| Formula | Space group | System | Functional | Remark | Theoretical band gap [eV] | measured |
|---|---|---|---|---|---|---|
| La2Zr3Zn2 | - | (11-20) thin film, ca. 8 Å thick, in the ordered crystal's own setting, outermost La sites occupied by Y | HSE06 | - | 0.00 | - |
| ScCuOS | P4/nmm | (101) slab, t_film = 6.6 Å | HISS | doubtful: the cells may differ in a second way, such as a distortion that only some of them made, so their differences needn't come from the stated change | 2.53 | - |
| WRuNiSi3 | R3m | (11-20) surface, 3.9 Å film | PBEsol+DMFT | - | 0.00 | - |
| CsO3 | P21/c | (001) surface, 7.7 Å film | HSE06 | doubtful: the cells may differ in a second way, such as a distortion that only some of them made, so their differences needn't come from the stated change | 1.25 | - |
| Cu2SiTe3 | Fdd2 | (010) slab, t_film = 6.2 Å | r2SCAN | - | 0.00 | - |
| Nb2IrPd | P4/mmm | (110) slab, t_film = 7.9 Å | r²SCAN+rVV10 | - | 0.00 | - |
| VPt2S3Se3 | Cm | two-dimensional structure, 2 layers thick | r²SCAN+D3(BJ) | - | 0.29 | - |
| BaSrLaTaO6 | Cm | - | DD-r²SCANH | - | 6.01 | - |
| Sr4AgPtPd6Al8 | I-42m | - | optPBE-vdW | - | 0.00 | - |
| MoIr | P4/mmm | (110) slab, t_film = 9.7 Å | HSE06 | - | 0.00 | bulk MoIr (Pmma): band gap 0 eV (a metal, no gap) |
| Pd2CuSn4 | R-3m | (10-11) slab, t_film = 3.7 Å | HSE06 | - | 0.00 | - |
| Ta3Co4Ge2Si2 | Immm | - | PBEsol | - | 0.00 | - |
| KBiTe2 | R-3m | (11-20) slab, t_film = 6.8 Å | r2SCAN | - | 0.81 | - |
| Ta2Ru3 | I4/mmm | (110) slab, t_film = 8.9 Å | LDA | - | 0.00 | - |
| ordered AlP0.25As0.75 | P3m1 | (11-20) slab, t_film = 4.0 Å | HISS | - | 3.08 | - |
| GeSiS3 | P21/c | two-dimensional structure, 2 layers thick | HISS | - | 3.37 | - |
| NpB12 | Fm-3m | - | HSE06 | - | 0.00 | - |
| BSe | P-3m1 | sheet, 3 layers | LDA | - | 2.02 | - |
| ordered Ba0.5Sr0.5NiPb3 | Amm2 | - | LDA | - | 0.00 | - |
| YCu4 | I4/mmm | (001) slab, t_film = 6.7 Å | r2SCAN | - | 0.00 | - |
| Bi3InS6 | P21/m | (010) slab, t_film = 8.0 Å | HSEsol | - | 2.03 | - |
| Fe3Ir8 | - | (100) thin film, around 8 Å thick, {510} surface in the parent cubic setting, substitutional Pt on the outermost Ir sites | HSEsol | - | 0.00 | - |
| Hf3Zn2In | P4/mmm | - | HSEsol | - | 0.00 | - |
| Ta2VC2 | - | (11-20) thin film, ca. 9 Å thick, in the ordered crystal's own setting, outermost Ta sites occupied by Ti | PBEsol | - | 0.00 | - |